DFT results

Calculations on the band of the N-H stretch of weakly hydrogen-bonded NH bonded to two Si (2 modes per cell) at the reacting site before the step N-H* + B2H6 → N-B2H5* + H2 on β-Si3N4(0001) with 6.0 NH2 and 6.0 NH per nm² (1.5 nm² cell) with r2SCAN+rVV10 yield a mean bond length ⟨r⟩ of the stretching bonds of 1.021 Å, a Cartesian force constant of the bonded pair projected onto the bond axis of 38.1 eV/Å² and a H···N hydrogen bond distance of 2.24 Å.